Calculated properties

[HSE06] BaSr₂Tl₄O₉ (R32): calculated smallest valence-to-conduction band gap at the same k-point = 1.139 eV
[r2SCAN] LiLa₂O₃H (Immm): calculated VBM–CBM gap = 2.4 eV
[HSE06] TaNi₂Si₂ (I4/mmm): cell volume per atom = 13 Å³ per atom
[r2SCAN] Ba₃Cu₂Cd₂As₄ (P3̄m1): θD from the mean sound velocity = 259.7 K
[PBEsol0] CrSbF₆ (R3̄): B0 = 11 GPa
[PBEsol+DMFT] SnMoS₂Te₂ (P6̄m2): maximum long-time d-shell magnetic moment in the paramagnetic phase = 0.088 Bohr magnetons, maximum equal-time d-shell moment = 1.789 Bohr magnetons, m*/m_band = 1.074
[HSE06] cubic rhenium trioxide, at a pressure of 12 GPa (remark: without LO-TO splitting): highest-frequency Γ mode without LO–TO splitting = 799 cm-1
[HSE06] Co₆ZnGaSi₄ (P6/mmm) (remark: doubtful): cell volume per atom = 13 Å³ per atom
[r2SCAN] IrPTe (P2₁3): conduction-band effective mass = 0.67 mₑ
[LDA] ordered Ga₀.₅Al₀.₅Se (Pnma) (remark: doubtful: it includes the strain energy of another functional's geometry): ΔHf = -0.6 eV atom⁻¹
[PBEsol] ordered Cs₀.₅Rb₀.₅Ga₀.₅In₀.₅O₂ (P2/m): low-frequency dielectric constant = 27
[HSE06] ordered Sr₀.₇₅Ca₀.₂₅S (Cmmm): cell volume per atom = 26 Å³ per atom
[PBEsol] cubic antiperovskite Sr₃SiO (Pm3̄m): VRH Poisson's ratio = 0.188, polycrystalline longitudinal elastic wave velocity vl = 5.115 km/s, transverse acoustic velocity vT in polycrystalline form = 3.170 km/s, θD from the mean sound velocity = 356.9 K
[GFN1-xTB (tight binding)] GaAl₂As₃ (Imm2), at a pressure of 2 GPa: cell volume per atom = 22 Å³ per atom
[rVV10] CaGe₃S₄ (Pm), (010) biaxial strain, ε = +2.4%: longest Ge–neighbour distance in the first coordination sphere = 3.198 Å, out-of-plane strain ε⊥ for the (010) orientation = -1.330 %
[PBEsol] Mg₂SiO₄ (magnesium orthosilicate) (P3̄m1), +1.2% axial strain in the [112̄0] direction: calculated VBM–CBM gap = 4.6 eV; vs experiment: unstrained Mg2SiO4 (forsterite, Pnma): band gap = 7.8 eV
[PBEsol] LaLuTa₂O₈ (C2): low-frequency dielectric constant = 22
[HSE12] Ti₂Sn (P6₃/mmc), (0001) biaxial strain, ε = -1.5%: strain-induced change in total energy = 9.011 meV per atom, direction-averaged in-plane stress σip (positive for tension) = -5.536 GPa
[r2SCAN] Y3AlN (Pm-3m), on the lattice of Sc3AlN: density of states N(E) averaged over approximately EF ± 0.2 eV = 0.293 states/eV per atom
[HISS] IrGa (Pnma): calculated VBM–CBM gap = 0.0 eV
[r2SCAN] Mg₃AlGaO₆ (R3m) (remark: doubtful): hole eff. mass (directional harmonic avg.) = 4.712 mₑ
[r2SCAN+SOC] RaBaSrSe₃ (C2/m) (remark: doubtful: it includes the strain energy of another functional's geometry): ΔHf = -2.3 eV atom⁻¹
[PBEsol] Pd₂P₄SO₁₁ (P2): transverse acoustic velocity vT in polycrystalline form = 2.316 km/s, θD from the mean sound velocity = 313.4 K
[HSE06] SrHfNiAs₂ (I4̄m2), cell parameters taken from SrTiNiAs₂ (remark: doubtful): calculated smallest valence-to-conduction band gap at the same k-point = 0.540 eV